## β-Si3N4(0001) with 6.0 F and 6.0 NH per nm², C atom (in C2H5; bonded to 3 H and C) of reacted AlEt3 (split into C4H10AlF (with F from the slab, on F) and C2H5 (on Si)), coverage 0.67 per nm²
r2SCAN on r2SCAN+rVV10 geometries results
remark: other products may be lower
C Bader charge (ground state): 0.01 e
final-state Bader charge of C, including the core-hole charge: -1.09 e
change in adsorbate Bader electron population from the ground state to the core-hole state (overestimates electron transfer): 0.15